Computed values

Calculations on the calcium palladium phosphide CaPd$_2$P$_2$ (space group I4/mmm) with PET-OMAD-S (machine-learned potential) yield a formation energy of -0.92 eV per atom.
With PET-OMAD-S (machine-learned potential), we obtain for Cd3HgS4 (space group Cm) a formation energy of -0.52 eV per atom.